Simulation summary

PBEsol gives monoclinic Pt₁₀InSn (C2/m) a bulk modulus of 246 GPa.
vdW-DF predicts that rhombohedral KMoCl₆ (R3̄) has a V/N of 28.5 Å3/atom.
OFR2 predicts that trigonal Pb₂MgS₂Se (P3̄m1) has an effective mass of electrons of 0.27 mₑ.
PBEsol gives TaNb2Mo5 (I4/mmm) (-1% biaxial strain in the (001) plane) (remark: without LO-TO splitting) an ω_max(Γ) of 264 cm^-1.
r²SCAN+D3(BJ) predicts that trigonal RaAs₂O₆ (P3̄1m) has a lowest Γ-point phonon frequency excluding acoustic modes (imaginary reported as negative) of 83.25 cm^-1, an ε∞ (isotropic average) of 3.323, a static refractive index n(0) averaged over directions of 1.823 and a linear birefringence (e-ray index minus o-ray index) of -0.090.
HSE06 predicts that rhombohedral ordered CdS₀.₂Se₀.₆Te₀.₂ (R3m) (+1.2% uniaxial strain along [11-20]) has a computed band gap of 0.77 eV.
r2SCAN predicts that CsKCd2SPo2 (Cm) has a computed band gap of 1.42 eV.
PBEsol+DMFT predicts that hexagonal WVRu₆ (P6̄m2) has a maximum long-time d-shell magnetic moment in the paramagnetic phase of 0.340 Bohr magnetons, an instantaneous d-shell moment (maximum over sites) of 1.881 Bohr magnetons and a quasiparticle mass renormalization of 1.198.